DFT results

CH3OH(ads) → CH3O(ads) + H(ads) on Ru(0001) at an O precoverage of 5.9 nm⁻², lateral cell area: 1.02 nm² by optB88-vdW//rev-vdW-DF2 (remark: the same calculation in rev-vdW-DF2 missed its lab check on clean surfaces' barriers) => barrier height from the adsorbed reactant to the transition state 1.08 eV, reverse barrier height, E_b,rev, from products at infinite separation on the surface 0.84 eV, change in transition-state energy from the clean surface, with both energies relative to the gas 0.00 eV
CH2N* → CH2* + N* on Al/Cu-terminated η2-CuAl(001) (axes b < c < a) by RPBE//rev-vdW-DF2 (remark: a structure isn't fully relaxed) => barrier height from the adsorbed reactant to the transition state 2.03 eV
reaction chd* → cyclo[CH2CHCHCHCHCH]* + H* on Ir(111) precovered with 1.9 (MeCp) per nm², 1.61 nm² cell, chd: 1,3-cyclohexadiene by optB88-vdW//rev-vdW-DF2 (remark: the same calculation in rev-vdW-DF2 missed its lab check on clean surfaces' barriers) => barrier height from the adsorbed reactant to the transition state 0.75 eV
formation of Si(CH3)2(OC(CH3)(CHC(CH3)(O)))* and CH3* from Si(CH3)3(OC(CH3)(CHC(CH3)(O)))* on the Pt(111) slab by RPBE//rev-vdW-DF2 (remark: the reactant is unbound in this method, so this means little) => barrier height from the adsorbed reactant to the transition state 1.56 eV
RhCl(CO)2(ads) → Rh(CO)2(ads) + Cl(ads) on Rh(111) at an Al precoverage of 11.9 nm⁻², lateral cell area: 1.01 nm² by RPBE//rev-vdW-DF2 (remark: a bond is so stretched that an adsorbate may be little more than its pieces; an adsorbed state may be short-lived; it may split as it lands; the search may have missed a lower arrangement of the layer) => barrier height from the adsorbed reactant to the transition state 0.00 eV
the reaction Si3H8* → SiH3SiHSiH3* + H* on Si-terminated PtSi(011) (axes b < a < c) precovered with 5.1 F per nm², 1.58 nm² cell by RPBE//rev-vdW-DF2 (remark: it may split as it lands; the reactant is unbound in this method, so this means little) => barrier height from the adsorbed reactant to the transition state 0.64 eV
the reaction Al(CH3)3* → Al(CH3)2* + CH3* on Mo(110) precovered with 5.3 Cl per nm², 1.12 nm² cell by r2SCAN+rVV10//rev-vdW-DF2 (remark: the same calculation in rev-vdW-DF2 missed its lab check on clean surfaces' barriers; an adsorbed state may be short-lived; the layer rearranges into a higher form than its reference, and a lower one may exist) => barrier height from the adsorbed reactant to the transition state 0.32 eV
EtCp–SiI2 bond breaking, cyclo[C(CH2CH3)(SiI2)CHCHCHCH]* → (EtCp)* + SiI2*, on Ni/Si-terminated NiSi (010) (lattice parameters b < a < c) by r2SCAN+rVV10//rev-vdW-DF2 (remark: the same calculation in rev-vdW-DF2 missed its lab check; a lower path, on which other bonds change too, may exist; only an estimate, as no saddle converged) => barrier height from the adsorbed reactant to the transition state 1.47 eV
the reaction MoI4* → MoI3* + I* on Si-terminated Mo3Si(110) precovered with 3.7 N(CH3)2 per nm², 1.35 nm² cell by RPBE//rev-vdW-DF2 (remark: the layer rearranges into a higher form than its reference, and a lower one may exist; the barrier may be too high, as the path starts above the reactants' lowest state; the search may have missed a lower arrangement of the layer; the reactant is unbound in this method, so this means little) => barrier height from the adsorbed reactant to the transition state 1.29 eV
reaction NiH(tmeda)Cl* → Ni(tmeda)Cl* + H* on Al-terminated Ni2Al3(10-11), tmeda: tetramethylethylenediamine by rev-vdW-DF2 (remark: this method missed its lab check) => barrier height from the adsorbed reactant to the transition state 0.51 eV
CO2(ads) → CO(ads) + O(ads) on tetragonal WSi2(112) (Si termination, O precoverage 12.9 nm⁻²), lateral cell area: 1.24 nm² by rev-vdW-DF2 (remark: this method missed its lab check on clean surfaces' barriers; the surface itself rearranges; the layer rearranges into a higher form than its reference, and a lower one may exist; may include a further rebuilding of the surface) => barrier height from the adsorbed reactant to the transition state 1.28 eV, reverse barrier height, E_b,rev, from products at infinite separation on the surface 1.82 eV, E_TS − E(gas-phase reactant) 0.50 eV, change in transition-state energy from the clean surface, with both energies relative to the gas 0.80 eV
the reaction CH3F* → CH3* + F* on Si-terminated HfSi(210) (axes b < c < a) by r2SCAN+rVV10//rev-vdW-DF2 (remark: the same calculation in rev-vdW-DF2 missed its lab check; a structure isn't fully relaxed) => barrier height from the adsorbed reactant to the transition state 0.59 eV, E_TS − E(gas-phase reactant) -0.15 eV